La<sub>2</sub>B<sub>4</sub>O<sub>8</sub>BrCl (space group P1, triclinic)
functional: r2SCAN
formation energy: -2.96 eV/atom

ordered WS<sub>1.5</sub>Se<sub>0.5</sub> (space group Pm, monoclinic)
functional: PBE+D3(BJ)
volume: 18.0 Å³/atom

Tl<sub>2</sub>WCl<sub>6</sub> (space group Fm-3m, cubic), (110) facet, 7.1 Å thin film
functional: PBE
surface energy: 0.05 J/m2

CdI2-type FeBr2 (space group P-3m1), sheet, 2 layers
functional: LDA (VWN)
magnetic moment: 1.33 μB/atom

BaSr2Zr3O9 (space group P-3m1)
functional: PBE
formation energy: -3.28 eV/atom

thallium bismuth disulfide (TlBiS<sub>2</sub>) (space group R-3m, rhombohedral), neutral Bi<sub>Tl</sub> center, biaxially strained by +1.5% in the (0001) plane, cell of 28 atoms
functional: PBE
remark: doubtful
net spin moment of the cell: 0.243 μB
largest spin moment on one atom: 0.050 μB

Al2SeS, As substituting for Se in a sheet, 1 in 9
functional: LDA
electron affinity: 5.37 eV

tantalum monophosphide (TaP) (space group P-6m2, hexagonal), Mo<sub>Ta</sub> center, (0001)-oriented, in-plane biaxial strain of -1.2%, 1 of 18 sites doped
functional: PBE
lattice constant a: 3.281 Å
lattice constant c: 3.352 Å
mean distance from the doped site to its 6 nearest neighbours: 2.506 Å
change in volume per atom: -0.441 %

4H-metallic silver, (0001) facet, 4.7 Å thin film
functional: PBEsol
surface energy: 1.01 J/m2
experimental value: Ag (Fm-3m): mean surface energy 1.14 J/m²

diamond (carbon), (111) facet, H-terminated 6.2 Å slab
functional: HSE06@PBE
computed band gap: 3.67 eV
experimental value: bulk C (diamond, Fd-3m): band gap 5.4 eV (0 K)

Si2CGe (space group P3m1)
functional: PBEsol
lattice constant a: 3.378 Å
lattice constant c: 18.05 Å

ordered Zr<sub>0.5</sub>Ti<sub>0.5</sub>Si (space group Pmn2<sub>1</sub>, orthorhombic), (100) facet, 5.6 Å thin film
functional: PBEsol
surface energy: 2.07 J/m2

La<sub>2</sub>Al<sub>2</sub>I (space group P6<sub>3</sub>/mmc, hexagonal), neutral I<sub>i</sub> center, 40-atom host supercell, chemical potentials taken from the elemental phases
functional: PBEsol
remark: doubtful
formation energy: 0.29 eV

In<sub>2</sub>Ga<sub>2</sub>AlP<sub>5</sub> (space group R3m, rhombohedral), (11-20) facet, 4.0 Å thin film
functional: PBEsol
mean distance to the nearest neighbour: 2.335 Å
distance between the film's outermost nuclei: 2.674 Å
shortest distance between two atoms: 2.284 Å

HfTiSi2 (space group Pmn21), (100) surface, 7.4 Å film
functional: PW91
remark: doubtful: it includes the strain energy of another functional's geometry
surface energy: 1.85 J/m2

NbH, (001) film, about 8 Å thick
functional: PBE
density of states within about 0.2 eV of the Fermi level: 0.818 states/eV per atom